First-principles data

r2SCAN meta-GGA predicts that an O atom (bonded to 1 In and 3 Zn; 3.98 Å from the defect) at interstitial H (charge -1; as a hydroxyl; nearest metals Zn at 2.5 Å, Zn at 2.6 Å, Zn at 2.7 Å, Zn at 2.7 Å and In at 2.9 Å) in amorphous In-Zn oxide (In:Zn = 1:3) (remark: not checked against measurements; a learned potential made the glass; it may ionize in a larger cell; metals trap two of the electrons, and in HSE06 such forms are almost never as stable as charge +1; includes a lasting rearrangement of the glass; without the cell's charged background, about 0.2 eV higher per unit of positive charge; with the core hole its sign may differ) has an initial-state O 1s core-level binding energy shift relative to the O average in the defect-free film of 0.02 eV and an O 1s BE shift (initial state only, same atom, defective minus pristine) of 0.08 eV. TASK on r2SCAN geometries predicts that ZnTe (F-43m) with I on 3.12% of the Te sites (5.6×10²⁰ cm⁻³) (periodic array of neutral dopants, at the undoped r2SCAN+rVV10 lattice, no spin-orbit coupling) (remark: not checked against measurements) has a doped-to-undoped band velocity ratio at the Fermi surface, corrected for supercell band folding of 0.97, an unfolded spectral weight at the Fermi wave vector k_F of 96 %, an I-projected weight of the band at E_F of 2.5 % and a host band weight on the substitution site before doping (at the Fermi surface) of 1.4 %. RPBE//rev-vdW-DF2 gives the reaction Ni(dmap)2* → Ni(dmap)* + dmap* on Ni/Si-terminated NiSi(111) precovered with 3.9 I per nm² (1.54 nm² cell, dmap: 1-dimethylamino-2-propoxide) (remark: any barrier to entering the layer is left out) a transition-state energy relative to the gas-phase reactant of -0.76 eV. r2SCAN+rVV10 gives Rh_4/m-ZrO2(-111) (clean surface) (adsorbed without reacting with the surface) (remark: this method missed its lab check) an energy difference between heaped or upright and flat-lying structures (former minus latter) of -0.49 eV. RPBE on rescaled r2SCAN geometries predicts that a free-standing 0.67 nm thick (100) film of NbP (I41md) (4 atomic layers, with 2.6 H atoms/nm² adsorbed in an ordered layer on the top face, 300 K, current along [010]) (remark: not checked against measurements) has a ballistic conductance per unit width at E − E_F = -0.2 eV of 3.32 G₀/nm, a ballistic conductance per unit width at E − E_F = -0.1 eV of 3.22 G₀/nm, a ballistic conductance per unit width at E − E_F = +0.1 eV of 3.51 G₀/nm and a ballistic conductance per unit width at E − E_F = +0.2 eV of 2.27 G₀/nm. ωB97X-D3(BJ) predicts that the gas-phase protolysis SiI3CH3 + HI → SiI4 + CH4 has a Si–C interatomic distance for the bond that reacts in the first reactant of 1.85 angstrom, a Mayer bond order of the first reactant's reacting silicon–carbon bond of 1.20, a first reactant's Hirshfeld charge on silicon of 0.23 e, a H–I bond length (reacting bond, second reactant) of 1.61 angstrom and a second-reactant Mayer bond order for the H–I bond that undergoes reaction of 0.99. r2SCAN + transition-state theory predicts that H interstitial in amorphous Sn-Zn-O (Sn:Zn = 1:1) (independent structural model 3 with 155 atoms) (remark: a learned potential made the glass; not checked against measurements) has a H/D diffusivity ratio, D_H/D_D, at 100 °C of 1.4, a H/D diffusivity ratio, D_H/D_D, at 200 °C of 1.4, a H/D diffusivity ratio, D_H/D_D, at 300 °C of 1.4 and a H/D diffusivity ratio, D_H/D_D, at 400 °C of 1.5. RPBE at r2SCAN's lattice gives a substitutional C impurity at the O site next to a substitutional Sc impurity at the Hf site (C_{O}–Sc_{Hf}) in hafnium oxide HfO2 (Pca2_1) (charge +2, at a 3-fold site of O, C1 symmetry, local vibrational mode: the 2nd highest of 2, an asymmetric O-C-O stretch) (remark: its lab check passed, but had no case like this) a vibrational frequency in the harmonic approximation of 881 cm-1.